Mg₂BaP₂O₈ (space group R3̄, #148), As replacing P (As(P)), dopant: As, 12.5% by HSE06 hybrid DFT → computed largest eigenvalue gap in the neighborhood of the Fermi level 6.972 eV, computed E_LUMO − E_HOMO 6.972 eV
RhLaBa₂ (space group P4/nmm, #129) by r2SCAN meta-GGA → unit-cell edge length a 4.163 angstrom, unit-cell edge length c 20.00 angstrom, theoretical density 4.949 g/cm3, average nearest-neighbour interatomic distance 3.230 angstrom, minimum atomic pair distance r_min 2.905 angstrom
Mn5Si3-type Y₅Si₃, Pd replacing Y (Pd(Y)) (8-fold site), dopant: Pd, 5% by HISS → density of states within about 0.4 eV of the Fermi energy 0.336 states/eV per atom
(100)-oriented GaInPAs surface (space group Pmm2, #25), slab thickness = 10.1 Å by HISS → CBM depth below vacuum 4.0 eV
(100)-oriented InCu₈ surface (space group I4/mmm, #139), slab thickness = 15.5 Å by r²SCAN+D3(BJ) (remark: doubtful) → density of states within about 0.2 eV of the Fermi energy 0.344 states/eV per atom
RhCaN (space group P4₂/mmc, #131), Mn replacing Rh (Mn(Rh)), 1 out of 8 by PET-OMat-S (machine-learned potential) → substitutional energy 0.0 eV
LaCsTe₂ (space group P6₃/mmc, #194) by HSE06 hybrid DFT → computed largest eigenvalue gap in the neighborhood of the Fermi level 2.320 eV, computed E_LUMO − E_HOMO 2.320 eV
α-yttrium pyrosilicate, neutral vacant O site (Va(O)) (site 10 of 14), 44-atom supercell, referenced to the pure elements by r²SCAN+rVV10 (remark: doubtful: it includes the strain energy of another functional's geometry) → E_f 6.4 eV
GdSI (space group Pmmn, #59), nanosheet, 2-layer slab by rVV10 → valence band maximum below the vacuum level 6.5 eV
Cu₂AuLa₂ (space group P4/mbm, #127), neutral interstitial Cu (Cuᵢ), 30 atoms/cell by r2SCAN meta-GGA → greatest distance moved by any host atom 1.111 angstrom
PbSn₃Si₂ (space group I4̄m2, #119) by HSE06 hybrid DFT → density of states within about 0.4 eV of the Fermi energy 0.048 states/eV per atom
CuY₅Te₄ (space group I4/m, #87), Au replacing Cu (Au(Cu)), 1 out of 4 by r²SCAN+SOC → density of states within about 0.4 eV of the Fermi energy 0.499 states/eV per atom
ordered Sb₂Se₀.₅Te₂.₅ (space group P2/m, #10) by r²SCAN+D3(BJ) → formation energy -0.2 eV/atom
lithium aluminium hydride (LiAlH₄) (space group I4₁/a, #88), (001) slab, slab thickness = 7.8 Å by rev-vdW-DF2 → computed band gap 4.5 eV
NiNb₈ (space group I4/mmm, #139) by HSE06 hybrid DFT → density of states within about 0.2 eV of the Fermi energy 0.731 states/eV per atom
Ga₂Y₅Ge₂ (space group Cm, #8) by HSE06 hybrid DFT → computed band gap 0.0 eV
Ga4NPAs2 (space group Amm2), neutral As-on-Ga antisite (next to 2 As and 2 P), 32-atom cell, from the pure elements by r²SCAN+D4 → E_f 1.6 eV
ReNa₂RbO₄ (space group I4̄, #82) by DFT (PBEsol) → K_0 40 GPa
(110)-oriented SnCu₂Tl₂Se₄ surface (space group Fmm2, #42), slab thickness = 12.0 Å by HSE06 hybrid DFT → surface energy 0.1 J/m²
PdCoLa₂Ge₂N₂ (space group P4̄m2, #115) by PBEsol+DMFT → maximum long-time d-shell magnetic moment in the paramagnetic phase 0.223 Bohr magnetons, max. instantaneous d moment 1.432 Bohr magnetons, quasiparticle mass enhancement 1.272
MoTaN (space group P4/nmm, #129), Sb replacing Ta (Sb(Ta)), 1 out of 8 by PET-MAD-S 1.6 (machine-learned potential) → substitutional energy 5.0 eV
ordered GaSe₀.₇₅S₀.₂₅ (space group Cm, #8) by r2SCAN meta-GGA (remark: doubtful: it includes the strain energy of another functional's geometry) → formation energy -0.7 eV/atom
SrAg4Zn (space group P-6m2) by MACE-MPA-0 (machine-learned potential) → single-crystal elastic constant C44 20.13 GPa, ν_H 0.326, polycrystalline longitudinal elastic wave velocity v_l 3.305 km/s, transverse acoustic velocity v_T in polycrystalline form 1.678 km/s, Debye temperature from elastic constants 199.6 K
(010)-oriented RhMgSi₂ surface (space group Cmcm, #63), slab thickness = 17.9 Å by r²SCAN+D3(BJ)-ATM → surface energy 1.4 J/m²